RhMgSr2O6 (I4/m), (100) face, 11.0 Å thick film | DFT-HSE06 (remark: not the ground state; doubtful) | ionization potential 5.5 eV
ZnSnTe2, 2D sheet | HISS (remark: doubtful) | ionization potential 6.5 eV